Simulation summary

[HISS] rutile (titania), Mg_Ti, spin-polarized, total moment 1 μB at charge state -1 and 0 μB at charge state -2 (remark: one charge is never the lowest (negative U); depends on the cell's size; the host also self-traps holes; such values missed their lab check): vertical optical ionization energy, hole to the valence band, initial charge state -1 = 2.57 eV
[r2SCAN+rVV10] (La, Ta)-codoped t-Hf0.5Zr0.5O2 (P42/nmc) with dopants on 6.25% and 6.25% of cation sites, respectively, on a (001) polar-phase template at +2% epitaxial strain, in its own energetically favored orientation, one Hf14Zr14La2Ta2O64 quasirandom configuration (remark: the tetragonal cell is distorted, and is tetragonal only on average): volume/cation = 35.55 Å³, average in-plane normal stress, (σ1 + σ2)/2, tension positive = -0.1 GPa